| Formula | Space group | Method | Remark | Result |
|---|---|---|---|---|
| SrTaNO2 | Ima2 | mTASK | - | orientationally averaged effective hole mass (harmonic average) 0.519 m_0 |
| ordered Mg0.5Hg0.5S | P3m1, no. 156 | GLLB-SC | - | orientationally averaged effective hole mass (harmonic average) 0.455 m_0 |
| Rb3Sc3TeSe5 | Cm, no. 8 | r²SCAN+D3(BJ)-ATM | - | orientationally averaged effective hole mass (harmonic average) 0.407 m_0; enthalpy of mixing ΔH_mix from the R-3m end members RbScTe2 and RbScSe2 10.70 meV atom⁻¹ |
| ordered Ba0.5Sr0.5O2 | Cmmm, no. 65 | r²SCAN | - | orientationally averaged effective hole mass (harmonic average) 2.643 m_0 |
| KLiMgSe2 | I-4m2, no. 119 | MVS | - | orientationally averaged effective hole mass (harmonic average) 0.996 m_0 |
| CsLiZnO2 | I-4m2 | HSE06 | doubtful | orientationally averaged effective hole mass (harmonic average) 2.585 m_0 |
| Be2CuInTe4 | I-42m, no. 121 | LDA | - | orientationally averaged effective hole mass (harmonic average) 0.213 m_0; arithmetic mean of the Voigt and Reuss shear moduli 29.73 GPa; Young's modulus (Voigt–Reuss–Hill average) 76.48 GPa; C11 86.17 GPa; C12 45.50 GPa |
| RbNa2H3 | Immm, no. 71 | PBEsol | - | orientationally averaged effective hole mass (harmonic average) 1.716 m_0; arithmetic mean of the Voigt and Reuss shear moduli 12.69 GPa; Young's modulus (Voigt–Reuss–Hill average) 30.69 GPa; Poisson's ratio from the Hill-averaged bulk and shear moduli 0.209; isotropic aggregate VP 4.085 km s⁻¹ |
| gallium orthotantalate | C2/m, no. 12 | r²SCAN+D3(BJ) | doubtful | orientationally averaged effective hole mass (harmonic average) 2.638 m_0 |
| CaGe4O9 | C2, no. 5 | PBEsol | doubtful | orientationally averaged effective hole mass (harmonic average) 3.900 m_0 |
| BePb3STe3 | R3m, no. 160 | TASK | - | orientationally averaged effective hole mass (harmonic average) 0.411 m_0 |
| Al8P7As | R3m | r²SCAN | - | orientationally averaged effective hole mass (harmonic average) 0.436 m_0 |